crystal  symmetry  case  theory  remark  result
Ta2O5  No. 139  -  PBE  doubtful  harmonic mean of the directional hole effective masses 1.548 m_0
Ge7Sn  No. 156  -  r²SCAN  doubtful: it includes the strain energy of another functional's geometry  E_f 0.04 eV per atom
W2MoO9  No. 164  uniaxially strained by +0.8% along [0001]  PBEsol  doubtful: the gap is so narrow that the bands may be inverted  harmonic mean of the directional hole effective masses 1.685 m_0
Zn3S2Se  No. 156  +2.4% (0001) biaxial strain  MACE-MPA-0 (machine-learned potential)  -  strain energy 9.803 meV atom⁻¹; average in-plane stress (tensile positive) 2.945 GPa